Computed values

U2Cu4Sb5 (space group #139) was studied in PBEsol, where its mean atomic volume equals 20 Å³ per atom. Within HSE06, MgPb4S5 (space group R-3m) (-0.5% uniaxial strain along [11-20]) is found to have a cell parameter along the c axis of 50.99 Å, a theoretical density of 6.838 g cm⁻³, an average distance from each atom to its closest neighbor of 2.881 Å, a minimum first-shell distance around Mg of 2.716 Å, a longest Mg–neighbour distance in the first coordination sphere of 2.737 Å and a mean transverse normal strain of 0.162 %. Within HSE06, TaVPt8 (space group #65) is found to have a theoretical band gap Eg of 0.0 eV. Within PBEsol+DMFT, BaCaMn4As4 (space group Pm) (+1% biaxial strain in the (001) plane) is found to have a largest paramagnetic-state d-shell local moment at long times of 3.262 μ_B and a largest equal-time local magnetic moment of any d shell of 3.485 μ_B.